DFT results

hybrid DFT (HSE06) gives the Na<sub>Mg</sub>–N<sub>O</sub> pair in MgO (charge +1, spin 1/2, about Cs symmetry, nucleus: Mg with 6 O at 2.04 to 2.26 Å, 3.01 Å from the atom with the most spin, mean of 2 alike) (remark: this charge is never the stable one; the isotropic part lacks core polarization) a ²⁵Mg isotropic hyperfine coupling constant of -1.75 MHz and a ²⁵Mg axial hyperfine parameter b (A∥ = a + 2b) of -0.32 MHz.
hybrid DFT (HSE06) predicts that the O<sub>C</sub>–Mg<sub>C</sub> pair in C (space group Fd-3m, cubic) (charge -1, spin 1/2, about Cs symmetry, nucleus: Mg with 1 O at 1.75 Å and 10 C at 1.84 to 2.56 Å, part of the defect, 2.55 Å from the atom with the most spin) (remark: the isotropic part lacks core polarization) has a ²⁵Mg isotropic hyperfine coupling constant of 1.48 MHz and a ²⁵Mg axial hyperfine parameter b (A∥ = a + 2b) of -0.38 MHz.
PBEsol on HSE06 geometries predicts that the Mg<sub>Si</sub>–Mg<sub>Si</sub> pair in 4H-SiC (4H polytype, charge +1, spin 5/2, on the hexagonal site of Si and the quasi-cubic site of Si, about Cs symmetry, nucleus: Mg with 4 C at 2.08 to 2.13 Å, part of the defect, 2.08 Å from the atom with the most spin, mean of 2 alike) (remark: not a gapped ground state in this method; the isotropic part lacks core polarization) has a ²⁵Mg isotropic hyperfine coupling constant of 1.69 MHz and a ²⁵Mg axial hyperfine parameter b (A∥ = a + 2b) of 0.34 MHz.
PBEsol on HSE06 geometries gives the Va<sub>O</sub>–Mg<sub>Hf</sub> pair in HfO<sub>2</sub> (space group Pca2<sub>1</sub>, orthorhombic) (charge -1, spin 1/2, on the O site with 3 Hf at a mean 2.10 Å, about C1 symmetry, nucleus: Mg with 6 O at 2.10 to 2.47 Å, part of the defect, 3.95 Å from the atom with the most spin) (remark: the electron may be partly the host's own; the isotropic part lacks core polarization) a ²⁵Mg isotropic hyperfine coupling constant of -15.3 MHz and a ²⁵Mg axial hyperfine parameter b (A∥ = a + 2b) of -0.88 MHz.
r2SCAN on HSE06 geometries gives the Zr<sub>Al</sub>–Mg<sub>Al</sub> pair in AlN (charge +1, spin 1/2, about Cs symmetry, nucleus: Mg with 4 N at 1.99 to 2.18 Å, part of the defect, 2.18 Å from the atom with the most spin) (remark: the isotropic part lacks core polarization) a ²⁵Mg isotropic hyperfine coupling constant of 6.25 MHz and a ²⁵Mg axial hyperfine parameter b (A∥ = a + 2b) of -1.91 MHz.
DD-PBE0 on HSE06 geometries predicts that the Mg<sub>Al</sub>–C<sub>Al</sub> pair in corundum (Al<sub>2</sub>O<sub>3</sub>) (charge +2, spin 1, about C1 symmetry, nucleus: Mg with 6 O at 1.94 to 2.25 Å, part of the defect, 1.97 Å from the atom with the most spin) (remark: the isotropic part lacks core polarization) has a ²⁵Mg isotropic hyperfine coupling constant of 1.28 MHz and a ²⁵Mg axial hyperfine parameter b (A∥ = a + 2b) of -0.18 MHz.
PBEsol on HSE06 geometries predicts that the Mg<sub>Si</sub>–Hf<sub>Si</sub> pair in beta-Si<sub>3</sub>N<sub>4</sub> (space group P6<sub>3</sub>/m, hexagonal) (charge -1, spin 1/2, about Cs symmetry, nucleus: Mg with 4 N at 1.90 to 2.01 Å, part of the defect, 2.01 Å from the atom with the most spin) (remark: the isotropic part lacks core polarization) has a ²⁵Mg isotropic hyperfine coupling constant of 2.12 MHz and a ²⁵Mg axial hyperfine parameter b (A∥ = a + 2b) of -0.15 MHz.
DD-PBE0 on HSE06 geometries gives the Mg<sub>Ga</sub>–Mg<sub>Ga</sub> pair in monoclinic Ga<sub>2</sub>O<sub>3</sub> (charge 0, spin 1, on the Ga site with 4 O at a mean 1.84 Å and the Ga site with 6 O at a mean 2.00 Å, about C1 symmetry, nucleus: Mg with 6 O at 2.01 to 2.13 Å, part of the defect, 2.08 Å from the atom with the most spin) (remark: the isotropic part lacks core polarization) a ²⁵Mg isotropic hyperfine coupling constant of 1.09 MHz and a ²⁵Mg axial hyperfine parameter b (A∥ = a + 2b) of -0.14 MHz.